Formula, Space group, Functional, Theoretical E_g^SOC [eV]
HgSnBi2, "Pmmn, orthorhombic", HSE06, 0.00
GaGe2Bi, "I-42d, tetragonal", HSE06, 0.00
CdInSnS4, "Imma, orthorhombic", HSE06, 0.00
ordered La2BiSb0.5P0.5, "P2/m, monoclinic", r2SCAN+rVV10, 0.00
ordered Hg0.5Zn0.5SnSb2, "I-4, tetragonal", r2SCAN+rVV10, 0.00
Rb4SrU3O12, Im-3m, HSE06, 3.15
HfRh4Zn2Si, "P4/mmm, tetragonal", r²SCAN, 0.00
LaScIr4, F-43m, r²SCAN, 0.00
RhIn2Sn, "Cmcm, orthorhombic", r²SCAN, 0.00
La2YHfAs4, "P2/m, monoclinic", r2SCAN+rVV10, 0.00
La3Sn2O, "Pnma, orthorhombic", HSE06, 0.00
ScPd8Sn2, "Immm, orthorhombic", r²SCAN, 0.00